Simulation summary

Task: estimate the r²SCAN result for ScNi₃Al₂ (No. 191).
Answer: mean Bader charge (Sc) 1.61 e, mean Bader charge (Ni) -1.63 e and mean Bader charge (Al) 1.63 e

Q: What does r²SCAN give for Zr₆Ru₅Zn (No. 71)?
A: The resistivity times mean free path along worst axis is 28.5 ×10⁻¹⁶ Ω m².